Calculations on vanadium on the Mn site in Mn$_{2}$FeGaN (P4/mmm) (1-in-12 replacement) with GGA-PBEsol yield a unit cell dimension a of 3.722 Å, a c-axis length of 3.722 Å, an average distance from the dopant site to its 2 nearest neighbors of 1.889 Å and a relative change in volume per atom of 0.894 %. Calculations on La3Pt2Zn4 (C2/m) with r²SCAN yield a unit cell dimension a of 11.20 Å, a unit-cell parameter b of 4.428 Å and a c-axis length of 8.640 Å. Calculations on Cl on the Se site (Cl$_\text{Se}$) in TaMo$_{3}$S$_{6}$Se$_{2}$ (P$\bar{6}$m2) (1-in-8 replacement) with r2SCAN+D3(BJ) yield a unit cell dimension a of 3.232 Å, a c-axis length of 24.95 Å, an average distance from the dopant site to its 3 nearest neighbors of 2.522 Å and a relative change in volume per atom of -0.380 %. Calculations on Bi on the Si site (Bi$_\text{Si}$) in Ti$_{3}$Si (Cmcm) (1-in-8 replacement) with r²SCAN (remark: doubtful: the cells may differ in a second way, such as a distortion that only some of them made, so their differences needn't come from the stated change) yield a unit cell dimension a of 6.074 Å, a unit-cell parameter b of 9.219 Å, a c-axis length of 4.542 Å, an average distance from the dopant site to its 12 nearest neighbors of 2.915 Å and a relative change in volume per atom of 2.886 %. Calculations on TaNbWMo3 (P21/m) with r²SCAN yield a unit cell dimension a of 7.158 Å, a unit-cell parameter b of 3.195 Å, a c-axis length of 9.058 Å, a density of 12.61 g/cm^3, a mean nearest-neighbour distance of 2.732 Å and a lattice angle β of the conventional cell of 108.6 °. Calculations on In substituting for Hg (site 2 of 2) in CdHg3Te4 (P-4m2) (1 in 12) with r²SCAN yield a unit cell dimension a of 4.669 Å, a c-axis length of 13.16 Å, an average distance from the dopant site to its 4 nearest neighbors of 2.854 Å and a relative change in volume per atom of 1.167 %. Calculations on HfRhPtZn (I$\bar{4}$m2) with r²SCAN yield a unit cell dimension a of 4.143 Å and a c-axis length of 7.242 Å. Calculations on NbRhNi$_{8}$Al$_{2}$ (P4/mmm) with r²SCAN yield a unit cell dimension a of 3.640 Å and a c-axis length of 10.52 Å. With r²SCAN, we obtain for Cl substituting for Se (site 1 of 2) in La6SnP2Se3 (P-1) (1 in 9) a unit cell dimension a of 4.370 Å, a unit-cell parameter b of 8.739 Å, a c-axis length of 9.783 Å, an average distance from the dopant site to its 6 nearest neighbors of 3.136 Å and a relative change in volume per atom of -0.408 %. With HSE, we obtain for Rh on the Ta site (Rh$_\text{Ta}$) in LaTaO$_{4}$ (Cmc2$_{1}$) (with 25% rhodium) a unit cell dimension a of 3.913 Å, a unit-cell parameter b of 14.73 Å, a c-axis length of 5.597 Å, an average distance from the dopant site to its 6 nearest neighbors of 1.948 Å and a relative change in volume per atom of -1.904 %. With r²SCAN, we obtain for S on the Sb site (S$_\text{Sb}$) in Al$_{2}$PSb (I$\bar{4}$2d) (1-in-10 replacement) a unit cell dimension a of 5.788 Å, a c-axis length of 11.50 Å, an average distance from the dopant site to its 4 nearest neighbors of 2.501 Å and a relative change in volume per atom of -1.954 %. Calculations on Ga on the Si site (Ga$_\text{Si}$) in tetragonal FeSi$_{2}$ (1-in-16 replacement) with GGA-PBEsol yield a unit cell dimension a of 2.681 Å, a c-axis length of 5.138 Å, an average distance from the dopant site to its 5 nearest neighbors of 2.438 Å and a relative change in volume per atom of 1.014 %.